DFT results

1. AgRbS3, film with its surfaces parallel to the (001) planes, around 10 Å in thickness, indices relative to the ordered structure's axes, outermost S exchanged for Te: DFT (PBEsol) electron affinity 3.5 eV
2. Ag2MgGeO4 [#82], (100)-oriented surface, 10.0 Å thick film: r2SCAN meta-GGA electron affinity 5.2 eV
3. holmium(III) arsenate [#141], (110)-oriented surface, 5.0 Å thick film: HSE06 hybrid DFT electron affinity 3.5 eV
4. Na2CsF3 [#71], (010)-oriented surface, 6.9 Å thick film: DFT (PBEsol) electron affinity 1.1 eV
5. Zr2Sn3S7Se3 [Cm], sheet, 1 layer: r2SCAN+D3(BJ) electron affinity 5.3 eV
6. Ba4AsBr5 [#71], (100)-oriented surface, 9.7 Å thick film: r2SCAN+rVV10 electron affinity 1.9 eV
7. AgScSrSSe2 [#63], (110)-oriented surface, 7.7 Å thick film: r2SCAN+D3(BJ)-ATM electron affinity 3.1 eV
8. In2Ga3PSb4 [R3m], (11-20) surface, 6.5 Å film: r2SCAN meta-GGA electron affinity 4.5 eV
9. ReMo3TaS10, W_Mo center (site 3 of 3) in a sheet, 1/6 substitution: optB88-vdW electron affinity 4.8 eV
10. Mn2Ga2Se5 [P-3m1], sheet, 1 layer: r2SCAN meta-GGA (remark: not the ground state) electron affinity 4.1 eV
11. K2CdSnS4 [I-4], (100) surface, 7.2 Å film: HSE06 hybrid DFT electron affinity 3.4 eV
12. Cs2N3Br [#127], (100)-oriented surface, 6.3 Å thick film: DFT (PBEsol) electron affinity 1.2 eV
13. ZnNaKSe2 [#15], (001)-oriented surface, 8.1 Å thick film: r2SCAN meta-GGA electron affinity 2.3 eV
14. SnTiS3Se, neutral Sn_Ti center (next to 4 S and 2 Se) in a sheet, cell size N_atoms = 36: HSE06 hybrid DFT (remark: doubtful) electron affinity 5.4 eV
15. gamma-palladous chloride, isolated sheet, N = 2 layers: mTASK electron affinity 5.4 eV
16. MgCd2STe2 [Imm2], (010) surface, 13.2 Å film: DFT (PBEsol) electron affinity 4.0 eV
17. Zr3Se4Te2, isolated sheet: HISS (remark: doubtful) electron affinity 4.9 eV
18. CdRb2Cl2Br2 [#139], (001)-oriented surface, 8.4 Å thick film: HSE06 hybrid DFT electron affinity 2.5 eV
19. MgCaP2Se6, isolated sheet: AM05 electron affinity 3.9 eV
20. ZnCdMg2O4 [#121], (100)-oriented surface, 9.4 Å thick film: vdW-DF2 electron affinity 6.4 eV
21. NiWO4 [P21/c], (010) surface, 9.3 Å film: HSE06 hybrid DFT electron affinity 5.3 eV
22. HfSTe [P21/m], sheet, 2 layers: r2SCAN+D3(BJ) electron affinity 4.9 eV
23. In5N2AsSb2 [#8], (010)-oriented surface, 4.0 Å thick film: r2SCAN+SOC electron affinity 3.6 eV
24. Zn3Se2Te [#119], (100)-oriented surface, 4.1 Å thick film: r2SCAN meta-GGA electron affinity 3.1 eV